DFT results

formula; space group; method; permittivity at 633 nm (ε1); permittivity at 633 nm (ε2)
BaSrGa2Ge2; P63/mmc; DFT-r2SCAN; 11; 13
Sc6RhAs2; P-62m; DFT-r2SCAN; -0.52; 12
InSn4Bi; C2/m; DFT-r2SCAN; -34; 24
Ga5Al2; C2/c; DFT-r2SCAN; -37; 33
CeNiRu2B2; Cmmm; DFT-r2SCAN; 3.2; 27
La2Cu4AgGe3; P-4m2; DFT-r2SCAN; -0.99; 15
V4Mn3Ni; Pmmm; DFT-r2SCAN; 3.3; 20
Y2Cu6Zn; P-3m1; DFT-r2SCAN; -12; 13
WMo3; Fm-3m; DFT-r2SCAN; 0.87; 28
AgGa8; I4/mmm; DFT-r2SCAN; -54; 23
La3Pt8Ge; R3m; DFT-r2SCAN; 7.6; 23
ZrNi2; Fd-3m; DFT-r2SCAN; -13; 26
MgPd4PtAs; P4/mmm; DFT-r2SCAN; -7.6; 24
Pt3In7; Im-3m; DFT-r2SCAN; -1.2; 25
ZrTe2; R-3m; r2SCAN+rVV10; -0.92; 6.1
CaYPt; C2/m; DFT-r2SCAN; -4.6; 14
MgPt2Zn5; Immm; DFT-r2SCAN; -12; 14
KPu2F6; I4/mmm; r2SCAN+U; 2.8; 0.28
YAgZn3; Cmcm; DFT-r2SCAN; -12; 9.0
TiVWMo; F-43m; DFT-r2SCAN; 3.6; 23
YPd7Zn5; Imm2; DFT-r2SCAN; -5.0; 18
Sr2NiRhGa4; Amm2; DFT-r2SCAN; -6.2; 9.7
Ca2MgIn6; P6/mmm; DFT-r2SCAN; -17; 22
V2CrNi9; P4/mmm; DFT-r2SCAN; -2.3; 43